DFT results

monoclinic Zr2SeS2 (C2/m) by r2SCAN meta-GGA -> D(EF) 0.47 per eV per atom
orthorhombic TaMoB3 (Cmcm) by r2SCAN meta-GGA -> D(EF) 0.28 per eV per atom
MoMnGaC (P63mc) by r2SCAN meta-GGA -> D(EF) 0.44 per eV per atom
hexagonal GeNb4Se8 (P63/mmc) by r2SCAN meta-GGA -> D(EF) 0.35 per eV per atom
Mg3ZnIn2 (Ibam) by r2SCAN meta-GGA -> D(EF) 0.33 per eV per atom
YbCr2Al20 (Fd-3m) by r2SCAN meta-GGA -> D(EF) 0.37 per eV per atom
orthorhombic Sc2MnGa3 (Fmmm) by r2SCAN meta-GGA -> D(EF) 0.46 per eV per atom
tetragonal Ca2NiCu3Ge4 (P-4m2) by r2SCAN meta-GGA -> D(EF) 0.46 per eV per atom
rhombohedral AcRh2Sn (R-3m) by r2SCAN meta-GGA -> D(EF) 0.46 per eV per atom
WCoP (Pnma) by r2SCAN meta-GGA -> D(EF) 0.37 per eV per atom
trigonal Ta3C2 (P-3m1) by r2SCAN meta-GGA -> D(EF) 0.48 per eV per atom
monoclinic Sc5Zn (C2/m) by r2SCAN meta-GGA -> D(EF) 0.98 per eV per atom
tetragonal BaZrPt (P4/nmm) by r2SCAN meta-GGA -> D(EF) 0.92 per eV per atom
tetragonal YPtCuSi2 (P4/nmm) by r2SCAN meta-GGA -> D(EF) 0.29 per eV per atom
hexagonal Ag2ZnAl3 (P63/mmc) by r2SCAN meta-GGA -> D(EF) 0.34 per eV per atom
trigonal ScTiSnC (P-3m1) by r2SCAN meta-GGA -> D(EF) 0.53 per eV per atom
La2PdGa4Al3 (P-4m2) by r2SCAN meta-GGA -> D(EF) 0.34 per eV per atom
shandite Rh3Sn2S2 (R-3m) by r2SCAN meta-GGA -> D(EF) 0.53 per eV per atom
orthorhombic Mg3IrAg2 (Cmmm) by r2SCAN meta-GGA -> D(EF) 0.32 per eV per atom
hexagonal NbNi6Al (P-6m2) by r2SCAN meta-GGA -> D(EF) 0.31 per eV per atom
orthorhombic VWNi6 (Pmm2) by r2SCAN meta-GGA -> D(EF) 0.66 per eV per atom
RhSn4 (Ccce) by r2SCAN meta-GGA -> D(EF) 0.40 per eV per atom
orthorhombic Ca2Ag4In5 (Immm) by r2SCAN meta-GGA -> D(EF) 0.34 per eV per atom
monoclinic Sr2AuGa2 (C2/m) by r2SCAN meta-GGA -> D(EF) 0.53 per eV per atom
tetragonal SrRh2Sb2 (P4/nmm) by r2SCAN meta-GGA -> D(EF) 0.50 per eV per atom
orthorhombic V5MoRh2 (Amm2) by r2SCAN meta-GGA -> D(EF) 0.93 per eV per atom
monoclinic La5Sb2 (C2/c) by r2SCAN+rVV10 -> D(EF) 0.72 per eV per atom
cubic Cu4AuSb (F-43m) by r2SCAN meta-GGA -> D(EF) 0.19 per eV per atom
orthorhombic Mg2Pt5Si3 (Cmc21) by r2SCAN meta-GGA -> D(EF) 0.26 per eV per atom
cubic Zr7Te (Fm-3m) by r2SCAN meta-GGA -> D(EF) 0.98 per eV per atom
orthorhombic SmMnB4 (Pbam) by r2SCAN meta-GGA -> D(EF) 0.26 per eV per atom
cubic KReCl6 (F-43m) by r2SCAN+rVV10 -> D(EF) 0.60 per eV per atom